{"formula": "hcp Ru (30-35)[1-210] symmetric tilt boundary", "xc": "r2SCAN", "minimum Ru–Ru separation [Å]": 2.37}